First-principles data

## La<sub>2</sub>InAl<sub>2</sub> (space group P4/mbm, tetragonal)
r2SCAN results
permittivity at 633 nm (ε1): -5.5
permittivity at 633 nm (ε2): 27

## Y<sub>4</sub>PdGa<sub>12</sub> (space group Im-3m, cubic)
r2SCAN results
permittivity at 633 nm (ε1): -5.3
permittivity at 633 nm (ε2): 29

## Ag<sub>6</sub>Al<sub>5</sub> (space group Cm, monoclinic)
r2SCAN results
permittivity at 633 nm (ε1): -23
permittivity at 633 nm (ε2): 21

## LaPd3Ge2 (space group P63/mmc)
r2SCAN results
permittivity at 633 nm (ε1): -3.2
permittivity at 633 nm (ε2): 13

## Au<sub>5</sub>Zn<sub>5</sub>Al<sub>2</sub> (space group R-3m, rhombohedral)
r2SCAN results
permittivity at 633 nm (ε1): -21
permittivity at 633 nm (ε2): 26

## Ni<sub>3</sub>Zn<sub>5</sub> (space group I4/mmm, tetragonal)
r2SCAN results
permittivity at 633 nm (ε1): -7.1
permittivity at 633 nm (ε2): 11

## Ca3Au4In (space group R-3m)
r2SCAN results
permittivity at 633 nm (ε1): -14
permittivity at 633 nm (ε2): 14

## MgTa<sub>3</sub>Ru<sub>4</sub> (space group Pmmm, orthorhombic)
r2SCAN results
permittivity at 633 nm (ε1): 16
permittivity at 633 nm (ε2): 26